First-principles data

crystal & system & theory & remark & minimum bond distance r_min(Ti–N) [Å] & Ti-N bond length (max) [Å] & distance from surface Ti to the bonded C atom of the adsorbate [Å] \\
\hline
clean TiN(100) & surface Ti atom (bonded to 5 N, and to C of the adsorbate; level with the adsorbate-free surface's top heavy atom) beside intact adsorbed hexafluoroacetylacetone (enol), at a coverage of 0.86/nm² & r2SCAN+rVV10 & at best metastable, as a reacted form is lower & 2.12 & 2.13 & 2.33 \\